r2SCAN+rVV10 predicts that bare 2×2-reconstructed Si(111) containing adatoms and rest atoms, following bromine adsorption to 10.4 × 10¹⁴ cm⁻² (1.53 nm² slab cell) (remark: a rebuilt layer, which a real surface needn't reach; this method missed its lab check on level shifts) has a vacuum-referenced VBM of the slab's upper half of -5.86 eV and a lowest unoccupied state in the upper half of the slab, referenced to the vacuum level of -4.70 eV.